Calculated properties

[transition-state theory on r2SCAN+rVV10 (no better than guessing on published processes)] (100)-oriented Cu2O carrying 5.6 OH/nm² in bridge sites (simulating copper's native oxide) relative to an amorphous SiO2 substrate carrying 4.1 OH/nm², initial uptake of MoOCl4 with no inhibitor, precursor gas at 10 Pa (remark: this method missed its lab check on sticking probabilities; first steps on ideal surfaces, not a film's selectivity; one patch of a glass that a learned potential made; the slab has a lower form; this approach missed its lab check on selectivity; uptake on oxidised Cu may be too high): log10 of the uptake rate on oxidised Cu over that on SiO2 (250 °C) = 1.2, log10 of the uptake rate on oxidised Cu over that on SiO2 (400 °C) = 1.8, log10 of the uptake rate on oxidised Cu over that on SiO2 (550 °C) = 2.3